r2SCAN predicts that B1 N2 Zr4(130) (Cmcm) (outermost layer ZrB, subsurface 2 Zr) has a surface energy σ of 1.89 J/m^2.
r2SCAN predicts that Rh2 Si2 Y1(101) (I4/mmm) (outermost layer a half layer of Y, subsurface Rh) has a surface energy σ of 2.12 J/m^2.
r2SCAN predicts that ditungsten carbide(010) (Pbcn) (outermost layer W2C, subsurface W2C) has a surface energy σ of 3.24 J/m^2.
r2SCAN gives C1 Ru3 Zr1(111) (Pm-3m) (outermost layer a half layer of C, subsurface ZrRu3) a surface energy σ of 2.67 J/m^2.
r2SCAN predicts that Ga2 Se1 Si1(110) (I-42d) (outermost layer Ga, subsurface SiSe) has a surface energy σ of 0.72 J/m^2.
r²SCAN+rVV10 predicts that the (0001) surface of rhombohedral Sb (R-3m) (ending in Sb over Sb) has a surface energy σ of 0.30 J/m^2.
r²SCAN+rVV10 gives the (010) surface of Ba4Fe3Se10 (P21/c) (ending in Se over half a plane of Fe, Se, Se, Ba, Ba and FeSe2) a surface energy σ of 0.60 J/m^2.
r2SCAN gives Mg3 Pt1(10-11) (P6_3/mmc) (outermost layer Mg, subsurface 2 Mg) a surface energy σ of 1.00 J/m^2.
r2SCAN predicts that Gd2 O6 W1(010) (P2_12_12_1) (outermost layer Gd, subsurface O) has a surface energy σ of 1.07 J/m^2.
r2SCAN gives magnesium metaborate(100) (C2/c) (outermost layer B, subsurface 2 O) a surface energy σ of 0.51 J/m^2.
r2SCAN gives the (112) surface of Ca2ScRh4As3 (P-4m2) (ending in As over Rh) a surface energy σ of 0.98 J/m^2.
r2SCAN predicts that Co1 La2 Mg1(20-1) (C2/m) (outermost layer La, subsurface Mg) has a surface energy σ of 0.52 J/m^2.
r2SCAN gives the (110) surface of TaNb4Mo5 (P4/mmm) (ending in TaNb4Mo5 over TaNb4Mo5) a surface energy σ of 2.78 J/m^2.
r2SCAN predicts that P1 Sn2 Ti6(10-10) (P-62m) (outermost layer Ti, subsurface Sn) has a surface energy σ of 1.80 J/m^2.
r2SCAN gives Se2 Yb1(100) (P4/nmm) (outermost layer a half layer of Se2 Yb1, subsurface Se2 Yb1) a surface energy σ of 0.72 J/m^2.
r²SCAN+rVV10 gives strontium triarsenide(001) (C2/m) (outermost layer Sr, subsurface As) a surface energy σ of 0.55 J/m^2.